Simulation summary

r²SCAN gives CaPt₂Al₂ (001) in I4/mmm, tetragonal a surface energy of 1.3 J/m^2.

r²SCAN+rVV10 predicts that Li₂Ti₆Zn (001) in I4/mmm, tetragonal has a surface energy of 1.0 J/m^2.